Calculated properties

LAK on r2SCAN geometries run on low-density amorphous InGaZnO4 (5.24 g/cm³), Zn atom (neighbours O at 1.92, 1.92 and 1.96 Å; nearest metal Ga at 2.66 Å; 2.22 Å from the defect) at an O vacancy holding one H (charge 0; as H on metal; the missing O was bonded to 2 In and 2 Zn; nearest metals In at 2.0 Å, Zn at 2.2 Å, Zn at 2.2 Å, In at 2.2 Å and Ga at 2.7 Å) (remark: not checked against measurements; a learned potential made the glass; it may ionize in a larger cell; the isotropic part lacks core polarization; this form is never the stable one in HSE06) finished: isotropic part of the ⁶⁷Zn hyperfine interaction = 150 MHz, principal value of A(⁶⁷Zn) with the smallest magnitude = 135 MHz, intermediate-magnitude principal value of the ⁶⁷Zn hyperfine tensor = 147 MHz, largest-magnitude principal component of the zinc-67 hyperfine interaction = 168 MHz
LAK on r2SCAN geometries run on a-GaZnO (Ga:Zn = 5:1), Zn atom (neighbours O at 1.90, 1.96, 1.98 and 2.06 Å; nearest metal Zn at 3.00 Å; 2.45 Å from the defect) at an O vacancy with two H 3.8 and 4.0 Å away (charge +1; as unbonded H and H on metal; the missing O was bonded to 3 Ga; the metals nearest to the vacant site are Ga at 1.7 Å, Ga at 2.1 Å, Ga at 2.5 Å, Ga at 3.0 Å and Ga at 3.4 Å) (remark: a learned potential made the glass; the isotropic part lacks core polarization; this form is never the stable one in HSE06) finished: isotropic part of the ⁶⁷Zn hyperfine interaction = -14.9 MHz, principal value of A(⁶⁷Zn) with the smallest magnitude = -13.7 MHz, intermediate-magnitude principal value of the ⁶⁷Zn hyperfine tensor = -15.1 MHz, largest-magnitude principal component of the zinc-67 hyperfine interaction = -15.9 MHz
LAK on r2SCAN geometries run on a-In–Ga–Zn–O with cation ratio In:Ga:Zn = 4:2:3, Zn atom (neighbours O at 1.91, 1.95 and 2.09 Å; H at 1.68 Å; nearest metal In at 3.03 Å; 1.68 Å from the defect) at an O vacancy holding one H (charge 0; as H on metal; the missing O was bonded to 1 In, 1 Ga and 2 Zn; nearest metals Zn at 1.8 Å, Ga at 1.9 Å, Zn at 2.1 Å, In at 2.6 Å and Zn at 3.3 Å) (remark: not checked against measurements; a learned potential made the glass; it may ionize in a larger cell; the isotropic part lacks core polarization; this form is never the stable one in HSE06) finished: isotropic part of the ⁶⁷Zn hyperfine interaction = 7.3 MHz, principal value of A(⁶⁷Zn) with the smallest magnitude = 5.1 MHz, intermediate-magnitude principal value of the ⁶⁷Zn hyperfine tensor = 6.1 MHz, largest-magnitude principal component of the zinc-67 hyperfine interaction = 10.8 MHz
DFT-r2SCAN run on a-GaZnO (Ga:Zn = 2:1), Zn atom (neighbours O at 1.88, 1.93 and 1.94 Å; nearest metal Ga at 2.84 Å; 2.52 Å from the defect) at an O vacancy (charge +1; the missing O was bonded to 2 Ga and 1 Zn; nearest metals Ga at 1.9 Å, Zn at 2.5 Å, Zn at 2.9 Å, Ga at 3.2 Å and Ga at 3.5 Å) (remark: not checked against measurements; a learned potential made the glass; the isotropic part lacks core polarization; this form is never the stable one in HSE06) finished: isotropic part of the ⁶⁷Zn hyperfine interaction = 25.3 MHz, principal value of A(⁶⁷Zn) with the smallest magnitude = 22.2 MHz, intermediate-magnitude principal value of the ⁶⁷Zn hyperfine tensor = 23.3 MHz, largest-magnitude principal component of the zinc-67 hyperfine interaction = 30.5 MHz
HSE06 on r2SCAN geometries run on a-GaZnO (Ga:Zn = 1:2), Zn atom (neighbours O at 1.91, 1.93, 2.11 and 2.48 Å; nearest metal Ga at 2.87 Å; 1.88 Å from the defect) at an O vacancy (charge +1; the missing O was bonded to 1 Ga and 2 Zn; nearest metals Ga at 1.6 Å, Zn at 1.9 Å, Zn at 2.1 Å, Ga at 2.9 Å and Zn at 3.4 Å) (remark: not checked against measurements; a learned potential made the glass; the isotropic part lacks core polarization; this form is never the stable one in HSE06) finished: isotropic part of the ⁶⁷Zn hyperfine interaction = 27.9 MHz, principal value of A(⁶⁷Zn) with the smallest magnitude = 18.2 MHz, intermediate-magnitude principal value of the ⁶⁷Zn hyperfine tensor = 24.3 MHz, largest-magnitude principal component of the zinc-67 hyperfine interaction = 41.4 MHz
DFT-r2SCAN run on amorphous In-Ga-Zn oxide (In:Ga:Zn = 1:1:2), Zn atom (neighbours O at 1.91, 1.92 and 1.99 Å; nearest metal Zn at 2.74 Å; 2.15 Å from the defect) with the most spin in its sphere at an O vacancy with one H 4.3 Å away (charge 0; as H on metal; the missing O was bonded to 2 In and 2 Zn; the metals nearest to the vacant site are Zn at 1.9 Å, In at 2.1 Å, Zn at 2.2 Å, Zn at 2.6 Å and Zn at 3.2 Å) (remark: not checked against measurements; a learned potential made the glass; it may ionize in a larger cell; the isotropic part lacks core polarization; this form is never the stable one in HSE06) finished: isotropic part of the ⁶⁷Zn hyperfine interaction = 183 MHz, principal value of A(⁶⁷Zn) with the smallest magnitude = 175 MHz, intermediate-magnitude principal value of the ⁶⁷Zn hyperfine tensor = 177 MHz, largest-magnitude principal component of the zinc-67 hyperfine interaction = 196 MHz
LAK on r2SCAN geometries run on amorphous In-Ga-Zn oxide (In:Ga:Zn = 1:3:6), Zn atom (neighbours O at 1.90, 2.02 and 2.27 Å; H at 1.62 Å; nearest metal Ga at 2.82 Å; 1.62 Å from the defect) at an O vacancy with one H 2.4 Å away (charge 0; as H on metal; the missing O was bonded to 1 Ga and 2 Zn; the metals nearest to the vacant site are Zn at 1.6 Å, Ga at 1.8 Å, Ga at 2.7 Å, Zn at 2.9 Å and Zn at 3.4 Å) (remark: not checked against measurements; a learned potential made the glass; the isotropic part lacks core polarization; this form is never the stable one in HSE06) finished: isotropic part of the ⁶⁷Zn hyperfine interaction = 18.1 MHz, principal value of A(⁶⁷Zn) with the smallest magnitude = 16.9 MHz, intermediate-magnitude principal value of the ⁶⁷Zn hyperfine tensor = 17.4 MHz, largest-magnitude principal component of the zinc-67 hyperfine interaction = 19.9 MHz
DFT-r2SCAN run on a-GaZnO (Ga:Zn = 1:1), Zn atom (neighbours O at 1.92, 1.98, 1.99 and 1.99 Å; nearest metal Zn at 2.97 Å; 4.12 Å from the defect) at an O vacancy holding one H (charge 0; as H on metal; the missing O was bonded to 2 Ga and 1 Zn; nearest metals Ga at 1.9 Å, Ga at 2.0 Å, Zn at 3.4 Å, Ga at 3.7 Å and Ga at 3.7 Å) (remark: not checked against measurements; a learned potential made the glass; the isotropic part lacks core polarization; this form is never the stable one in HSE06) finished: isotropic part of the ⁶⁷Zn hyperfine interaction = 9.4 MHz, principal value of A(⁶⁷Zn) with the smallest magnitude = 9.0 MHz, intermediate-magnitude principal value of the ⁶⁷Zn hyperfine tensor = 9.3 MHz, largest-magnitude principal component of the zinc-67 hyperfine interaction = 9.9 MHz